Simulation summary

1. K2Zn2Mo3O12 [P21/c]: r2SCAN + spin-orbit coupling hole-band spin splitting 0.00 meV, linear-in-k valence-band spin-splitting parameter 0.00 eV Å, spin splitting of the conduction band 0.00 meV, linear spin-splitting coefficient of the conduction band 0.00 eV Å